r²SCAN gives an O atom (bonded to 2 Ga and 1 Zn; 3.87 Å from the defect) at interstitial H (charge -1; as H on metal; nearest metals Zn at 1.7 Å, Zn at 1.7 Å, Ga at 2.8 Å, Zn at 3.4 Å and Ga at 3.5 Å) in amorphous InGaZnO4 (remark: not checked against measurements; a learned potential made the glass; usually not the lowest form at this charge; includes a lasting rearrangement of the glass; without the cell's charged background, about 0.2 eV higher per unit of positive charge; with the core hole its sign may differ) a ΔE_B(O 1s, initial state) with respect to the pristine-film O average of 0.13 eV and an initial-state chemical shift of the O 1s XPS binding energy from the same atom's defect-free value of 0.09 eV.